r2SCAN+rVV10 gives the monoclinic HfTe3(001)/tetragonal GeO2(110) interface (remark: this method failed a lab check: work of separation) a work of separation W_sep of 0.328 J/m^2.

a dielectric-dependent hybrid + spin-orbit coupling predicts that the β-Ga1.75Al0.25O3/β-AlGaO3 heterojunction on a (001) β-Al0.75In0.25GaO3 substrate (remark: this method failed a lab check: barrier for holes) has a valence-band edge of β-Ga1.75Al0.25O3 above that of β-AlGaO3 of 0.0927 eV.

HSE06 + spin-orbit coupling predicts that the GaSb0.375As0.625/In0.5Al0.125Ga0.375As heterojunction on a (001) In0.375Al0.625As substrate has a conduction-band edge of In0.5Al0.125Ga0.375As above that of GaSb0.375As0.625 of -0.274 eV, a valence-band edge of GaSb0.375As0.625 above that of In0.5Al0.125Ga0.375As of 0.382 eV, a computed energy gap of GaSb0.375As0.625 of 0.766 eV and a computed energy gap of In0.5Al0.125Ga0.375As of 0.874 eV.

r²SCAN predicts that MgZn2-type Re2Sc has a calculated density of 13.48 g/cm3, a cohesive energy (E_coh) of 6.75 eV per atom and a DOS at the Fermi level of 0.658 per eV per atom.

r2SCAN+rVV10 with HSE06 band edges gives cubic PbSe(100) on orthorhombic PbZrO3(001) a valence-band edge of PbSe above that of PbZrO3 of 1.98 eV and a conduction-band edge of PbSe above that of PbZrO3 of -1.24 eV.

r2SCAN+rVV10 with HSE06 band edges predicts that the Mg(0001)/1L Sb2Te3 contact (remark: this method failed a lab check: a barrier's change between two contacts, against spectra) has an n-type Schottky barrier height of -0.417 eV and a p-type Schottky barrier height of 1.15 eV.

r2SCAN+rVV10 with HSE06 band edges gives R-3 Y6WO12(11-20) on P63/mmc WS2(0001) a valence-band edge of Y6WO12 above that of WS2 of -0.116 eV and a conduction-band edge of Y6WO12 above that of WS2 of 2.80 eV.

r2SCAN+rVV10 gives Fm-3m Ag(100) on P42/mnm SnO2(110) a d_min (film–substrate) of 2.15 angstrom and an interface dipole of -1.73 eV.

r2SCAN+rVV10 with HSE06 band edges predicts that cubic AlAs(100) on cubic GaAs(100), fit 2 has a valence-band edge of AlAs above that of GaAs of -0.613 eV and a conduction-band edge of AlAs above that of GaAs of 0.0611 eV. As measured, the interface of AlAs with GaAs has a valence band offset of 0.55 eV (in size). As measured, the interface of GaAs with AlAs has a conduction band offset of 0.29 eV (AlAs's edge is the higher, 300 K).

r2SCAN+rVV10 with HSE06 band edges gives a film of hexagonal Ti(0001) on orthorhombic LaInO3(110) (remark: this method failed a lab check: a barrier's change between two metals on one substrate) an n-type Schottky barrier height of 1.06 eV and a p-type Schottky barrier height of 3.29 eV.

r²SCAN gives the ScTaO4–GaN interface (remark: a learned potential made the glass) a density ρ of the insulating film of 5.61 g/cm3 and a high-frequency dielectric constant of the insulator of 3.88.

r2SCAN+rVV10 predicts that the rhombohedral HgIn(10-14)/orthorhombic AlGaN2(110) [wurtzite (10-10)] interface, fit 2 has a d_min (film–substrate) of 2.19 angstrom and an interface dipole of -0.343 eV.

r2SCAN+rVV10 with HSE06 band edges predicts that a film of hexagonal Ru(0001) on cubic CaO(100) (remark: this method failed a lab check: a barrier's change between two metals on one substrate) has an n-type Schottky barrier height of 2.32 eV and a p-type Schottky barrier height of 3.00 eV.

r2SCAN+rVV10 with HSE06 band edges predicts that cubic PbF2(110) on tetragonal HgCdTe2(100) [zincblende (110)] has a valence-band edge of PbF2 above that of HgCdTe2 of -2.72 eV and a conduction-band edge of PbF2 above that of HgCdTe2 of 2.28 eV.

r2SCAN+rVV10 with HSE06 band edges predicts that a film of tetragonal TaO2(100) on rhombohedral CuCrO2(11-20) (remark: this method failed a lab check: a barrier's change between two metals on one substrate) has an n-type Schottky barrier height of 1.23 eV and a p-type Schottky barrier height of 2.03 eV.

r2SCAN+rVV10 gives the Fe(110)–Ga2O3(010) (β-gallia structure) interface an interlayer distance at the interface of 1.46 angstrom.

r2SCAN+rVV10 gives the hexagonal YCu5(0001)/trigonal Mg3Sb2(10-11) interface (remark: this method failed a lab check: work of separation) a work of separation W_sep of 1.65 J/m^2.

r2SCAN+rVV10 predicts that Fm-3m NaCl(100) on R-3m CsICl2(12-32) has a work of separation W_sep of 0.150 J/m^2, a d_min (film–substrate) of 2.83 angstrom and an interface dipole of -0.0455 eV.

r2SCAN+rVV10 gives the trigonal La2O2S(0001)/trigonal Ge2As2Te5(0001) interface, fit 2 a work of separation W_sep of 0.361 J/m^2, a d_min (film–substrate) of 3.04 angstrom and an interface dipole of -0.230 eV.

HSE gives TeO3 in P4_2/mnm an n-type Fermi surface complexity factor Nv*K* from HSE06 of 1, an effective mass m* of electrons along the axis of smallest mass from the HSE06 hybrid functional of 0.36 mₑ, a largest principal electron effective mass (HSE06) of 0.38 mₑ, a minimum same-k energy spacing from the lowest conduction band to the next near the conduction band minimum in HSE06 of 1.5 eV, an assured Nv*K* for electrons (HSE06) of 1 and an assured electron DOS mass mde calculated with the HSE06 hybrid functional of 0.36 mₑ.

r2SCAN+rVV10 with HSE06 band edges gives P42/mnm SnO2(100) on P-3m1 HfS2(0001) a valence-band edge of SnO2 above that of HfS2 of -2.05 eV and a conduction-band edge of SnO2 above that of HfS2 of -1.04 eV.

r2SCAN+rVV10 predicts that P21/m HfTe3(10-1) on P6322 SrTa4O11(11-20) has a d_min (film–substrate) of 1.95 angstrom.

r2SCAN+rVV10 predicts that P63/mmc NbSe2(0001) on Fm-3m KH(100) has a d_min (film–substrate) of 3.32 angstrom and an interface dipole of 1.88 eV.

r2SCAN+rVV10 predicts that the cubic LaS(100)/cubic ZrC(100) interface has a work of separation W_sep of 1.33 J/m^2, a d_min (film–substrate) of 2.66 angstrom and a Φ(LaS) − Φ(ZrC) of -2.14 eV.